Calculated properties

| compound | symmetry | system | method | remark | result |
|---|---|---|---|---|---|
| Au2 Sc1 Ti1 | P2/m | superlattice with 2/2 periodicity | PBEsol+DMFT | - | largest lasting moment of a d shell in the paramagnet 0.595 μB; largest instantaneous moment of a d shell 1.744 μB; mass enhancement of the quasiparticles 1.445 |
| Ni3 Sb1 | Pm-3m | - | PBEsol+DMFT | - | largest lasting moment of a d shell in the paramagnet 0.096 μB; largest instantaneous moment of a d shell 0.982 μB; mass enhancement of the quasiparticles 1.487 |
| MnCrB4 | P6/mmm | 2 + 2 superlattice | PBEsol+DMFT | - | largest lasting moment of a d shell in the paramagnet 1.526 μB; largest instantaneous moment of a d shell 2.300 μB |
| As4 Ba2 Cr1 Ni2 W1 | C222 | superlattice with 1/1 periodicity | PBEsol+DMFT | - | largest lasting moment of a d shell in the paramagnet 3.556 μB; largest instantaneous moment of a d shell 3.778 μB |
| PdTeSe | P3m1 | 1 + 1 superlattice | PBEsol+DMFT | - | largest lasting moment of a d shell in the paramagnet 0.038 μB; largest instantaneous moment of a d shell 0.867 μB; mass enhancement of the quasiparticles 1.023 |
| In2 Ru1 | P4/mmm | - | PBEsol+DMFT | - | largest lasting moment of a d shell in the paramagnet 0.088 μB; largest instantaneous moment of a d shell 1.455 μB; mass enhancement of the quasiparticles 1.140 |
| Ga1 La1 Mn1 | P4/nmm | - | PBEsol+DMFT | - | largest lasting moment of a d shell in the paramagnet 3.014 μB; largest instantaneous moment of a d shell 3.316 μB |
| TaNbS4 | R3m | 1 + 1 superlattice | PBEsol+DMFT | - | largest lasting moment of a d shell in the paramagnet 0.144 μB; largest instantaneous moment of a d shell 1.671 μB; mass enhancement of the quasiparticles 1.045 |
| ordered Hf0.5Ti0.5S2 | P-6m2 | superlattice with 1/1 periodicity | PBEsol+DMFT | - | largest lasting moment of a d shell in the paramagnet 0.054 μB; largest instantaneous moment of a d shell 1.438 μB |
| Cr1 Cu1 Te2 | R-3m | - | PBEsol+DMFT | - | largest lasting moment of a d shell in the paramagnet 3.417 μB; largest instantaneous moment of a d shell 3.611 μB |
| Al1 Pd3 | Pm-3m | - | PBEsol+DMFT | - | largest lasting moment of a d shell in the paramagnet 0.042 μB; largest instantaneous moment of a d shell 0.697 μB; mass enhancement of the quasiparticles 1.068 |
| Al1 Ni1 Pd1 | P4/mbm | superlattice with 1/1 periodicity | PBEsol+DMFT | - | largest lasting moment of a d shell in the paramagnet 0.123 μB; largest instantaneous moment of a d shell 0.972 μB; mass enhancement of the quasiparticles 1.395 |
| Sc4CoZnAlGa | R-3m | 2 + 2 superlattice | PBEsol+DMFT | - | largest lasting moment of a d shell in the paramagnet 0.632 μB; largest instantaneous moment of a d shell 1.569 μB; mass enhancement of the quasiparticles 1.483 |
| N2 Ti1 V1 | R-3m | superlattice with 1/1 periodicity | PBEsol+DMFT | - | largest lasting moment of a d shell in the paramagnet 0.723 μB; largest instantaneous moment of a d shell 1.927 μB; mass enhancement of the quasiparticles 1.806 |
| Fe6 N1 Sc2 | P4/mmm | - | PBEsol+DMFT | - | largest lasting moment of a d shell in the paramagnet 1.537 μB; largest instantaneous moment of a d shell 2.170 μB |
| Au2 Co1 Cu2 In2 Ni1 | P-4m2 | superlattice with 1/1 periodicity | PBEsol+DMFT | not the ground state | largest lasting moment of a d shell in the paramagnet 0.791 μB; largest instantaneous moment of a d shell 1.542 μB; mass enhancement of the quasiparticles 1.911 |
| SrRhO | P42/mmc | - | PBEsol+DMFT | - | largest lasting moment of a d shell in the paramagnet 0.359 μB; largest instantaneous moment of a d shell 1.206 μB; mass enhancement of the quasiparticles 1.485 |
| A15 trivanadium silicide | Pm-3n | - | PBEsol+DMFT | - | largest lasting moment of a d shell in the paramagnet 0.285 μB; largest instantaneous moment of a d shell 1.873 μB; mass enhancement of the quasiparticles 1.298 |
| Ag1 Pd1 Rh1 Zr1 | Pmmm | - | PBEsol+DMFT | - | largest lasting moment of a d shell in the paramagnet 0.027 μB; largest instantaneous moment of a d shell 1.169 μB; mass enhancement of the quasiparticles 1.013 |
| TiAg3 | Pmmn | - | PBEsol+DMFT | - | largest lasting moment of a d shell in the paramagnet 0.539 μB; largest instantaneous moment of a d shell 1.794 μB; mass enhancement of the quasiparticles 1.440 |
| ordered Fe3Al0.5Ga0.5 | Pmmn | superlattice with 2/2 periodicity | PBEsol+DMFT | - | largest lasting moment of a d shell in the paramagnet 2.243 μB; largest instantaneous moment of a d shell 2.556 μB |
| Co1 Ir7 Ni4 | Cmmm | - | PBEsol+DMFT | - | largest lasting moment of a d shell in the paramagnet 0.347 μB; largest instantaneous moment of a d shell 1.524 μB; mass enhancement of the quasiparticles 1.300 |
| Cd1 Ni3 | P6_3/mmc | - | PBEsol+DMFT | - | largest lasting moment of a d shell in the paramagnet 0.276 μB; largest instantaneous moment of a d shell 0.991 μB; mass enhancement of the quasiparticles 2.247 |
| Co2 Ta1 | Fd-3m | - | PBEsol+DMFT | - | largest lasting moment of a d shell in the paramagnet 0.235 μB; largest instantaneous moment of a d shell 1.476 μB; mass enhancement of the quasiparticles 1.361 |